Computed values

[r2SCAN] Ir (Fm-3m), O migration by the interstitial mechanism (remark: this method missed its lab check on diffusivities): classical energy barrier to three-dimensional migration (no ZPE) = 2.54 eV, ZPE-corrected migration barrier for 3D diffusion = 2.49 eV
[RPBE//r2SCAN+rVV10] amorphous SiO2 surface bearing 4.1 Si-CH3 groups per square nanometer, etch step (*O)3Si(CH3) + HCl(g) → (*O)2SiCl(CH3) + *OH (HCl breaking the Si-O back bond), at the Si that starts bonded to O at 1.61, O at 1.64, O at 1.66 and C at 1.84 Å, whose 1.66 Å bond breaks, 1.45 nm² cell (remark: not checked against measurements; one patch of a glass that a learned potential made; one site of one small amorphous model): adsorption energy E_ads before reaction (negative = exothermic) = -0.04 eV, product energy relative to the separated reactants at the best site found = -0.88 eV
[r2SCAN] Sb-doped SiGe (F-43m, 7.3×10²⁰ cm⁻³, 3.12% of Si sites substituted), ordered alloy, periodic array of neutral dopants, at the undoped r2SCAN lattice, no spin-orbit coupling (remark: the same calculation in HSE06 missed its lab check): Fermi level with the valence band maximum set to zero = 0.986 eV, electron optical effective mass = 0.375 m₀, bare plasma energy = 1.64 eV
[ωB97M-V/SMD//B3LYP-D4 with no outer waters] the aqueous conversion of [Fe(C4H5NO4)(H2O)3]⁺ (octahedral, sextet, ligand bound by 1 amine N and 2 carboxyl O) to [Fe(C4H6NO4)(OH)(H2O)2]⁺ (octahedral, sextet, ligand bound by 1 amine N and 2 carboxyl O, protonated at carboxyl O), balanced by liquid water; ligand, in any protonation state: iminodiacetate (remark: not checked against measurements): ΔG⦵ at 25 °C = 18.5 kJ/mol
[r2SCAN] amorphous InGaZnO4 (cooled at 270 K/ps), Ga atom (with a share of the trapped electrons; neighbours O at 1.89, 1.89 and 1.95 Å; nearest metal Zn at 2.53 Å; 1.45 Å from the defect) at an O vacancy (charge 0; the missing O was bonded to 1 In, 1 Ga and 2 Zn; nearest metals Ga at 1.5 Å, Zn at 1.8 Å, In at 2.3 Å, Zn at 2.6 Å and Ga at 3.4 Å) (remark: such values missed their lab check; a learned potential made the glass; the structure isn't a minimum in HSE06; includes a lasting rearrangement of the glass): NQCC C_Q for Ga-71 = -23.2 MHz, η (EFG) = 0.30
[PBEsol] wurtzite GaN with Ca on 16.7% of the cation sites and Hf on 16.7% of the cation sites, stress-free, one quasi-random Ga32Ca8Hf8N48 cell, uniform polarization reversal through the layered hexagonal structure (remark: the same calculation in r2SCAN+rVV10 missed its lab check; real films switch at far lower fields): theoretical intrinsic coercivity from the steepest slope of the polarization-reversal path, forward = 20.3 MV/cm, E_c,int from the path's maximum slope, backward direction = 20.5 MV/cm
[r2SCAN+rVV10] wurtzite Zn0.67Mg0.33O doped with Ti (2.08% of cation sites), charge-compensated by cation vacancies (2.08% of cation sites), stress-free, one quasi-random Zn30Mg16TiO48 cell, single domain (remark: not checked against measurements): elastic stiffness C11 = 196 GPa, elastic stiffness C12 = 118 GPa, elastic stiffness C13 = 101 GPa, elastic stiffness C33 = 167 GPa, elastic stiffness C44 = 41 GPa
[CCSD(T)//ωB97X-D3(BJ)] gas-phase DEA reaction NOI + e⁻ → NI + O⁻ (remark: not checked against measurements): thermochemical reaction threshold ΔE(0 K) = 4.02 eV
[r2SCAN ΔSCF on r2SCAN+rVV10 geometries] (111)-oriented TiN with O on every N site of the next growth layer and H attached to one of every three such O atoms, C atom (bonded to 3 H and Ga; one of 3 alike) of intact adsorbed GaMe3, coverage 1.08 per nm² (remark: not checked against measurements; an idealized termination; the hole is probably overscreened in this small cell): chemical shift ΔE_b of the C 1s core level, vacuum-referenced by adding the adsorbate-free surface's work function, relative to C bound to 3 H and Ga in an isolated Ga(CH3)3 molecule = -2.07 eV, final-state (screening) part of the C 1s shift (relative to C bonded to 3 H and Ga in gaseous GaMe3, after adding the adsorbate-free surface's work function) = -1.46 eV
[ωB97M-V//r2SCAN+rVV10] clean surface of amorphous HfO2, reaction Hf* + Hacnac(g) → Hf(acnac)* + H* (on O) (acnac = 4-iminopent-2-en-2-olate) at a top Hf atom (originally bonded to 5 O), 1.19 nm² cell (remark: not checked against measurements; one patch of a glass that a learned potential made): ΔE_uptake of the ligand = -3.18 eV
[r2SCAN + Landauer transport] O at the symmetric (10-12)[1-210] tilt GB in Ru (hcp), interstitial, 5.84 solute atoms per nm² (remark: this method missed its lab check on pure metals' clean boundaries; may not be converged): increase in resistance-area product over the clean boundary = 0.206 fΩ m², Sharvin-corrected specific resistance = 0.749 fΩ m², 1 − T̄ (T̄ = mean electron transmission probability) = 56.6 %, ballistic Landauer conductance per unit area = 0.7558 ×10¹⁵ S/m²
[r2SCAN+rVV10//rev-vdW-DF2] Si(CH3)3(OH)* → Si(CH3)2(OH)* + CH3* on Mo(110) (remark: the same calculation in rev-vdW-DF2 missed its lab check; the saddle is mainly another motion than the bond's breaking): E_TS − E_IS, with the adsorbed reactant as initial state = 0.66 eV, apparent activation energy relative to the gas-phase reactant = -0.50 eV
[rev-vdW-DF2//r2SCAN+rVV10] otherwise unpassivated Si(001)-(2×1), reaction PH* → P* + H* (decomposition of an adsorbed fragment; the group's H moves to a surface Si atom that is two bonds from its site) bridging the two atoms of one dimer (Si and Si), 2.36 nm² cell (remark: not checked against measurements; the path was followed in a higher electronic state): reaction energy (negative = exothermic) = 0.11 eV
[scalar-relativistic LDA] two-atom system of uncharged Ni and Cd in free space, lowest electronic state found, head-on collision, by centre-of-mass energy (remark: not checked against measurements): distance of closest approach at 1000 eV = 0.612 angstrom, distance of closest approach at 3000 eV = 0.4415 angstrom
[transition-state theory on r2SCAN+rVV10] amorphous Si2N2O surface terminated with 1.7 NH2, 3.4 OH and 3.4 NH groups per nm², reaction NH2* + BuSH → SBu* + NH3 (BuSH = butanethiol), 1.18 nm² cell, gas at 10 Pa (remark: this method missed its lab check on sticking probabilities; its edge-sharing tetrahedra may be unusually reactive; one patch of a glass that a learned potential made; the slab has a lower form): Arrhenius activation energy at 250 °C, relative to the adsorbed state = 1.22 eV, log10(A / s⁻¹) for the reaction from the adsorbed state at 250 °C = 11.5, log10 k_fwd (k_fwd in s⁻¹, adsorbed reactant) at 250 °C = -0.2, log10 of the reverse rate constant in s⁻¹ at 250 °C = 3.5, log10 of the reaction probability per surface collision at 250 °C = -11.2
[DD-PBE0] interstitial H in amorphous In-Ga oxide (In:Ga = 1:2), 32 sampled sites that can trap electrons, Fermi level at the conduction band minimum (remark: a learned potential made the glass): proportion of sites with a stable charge of +1 = 75 %, proportion of sites with a stable charge of -1 = 25 %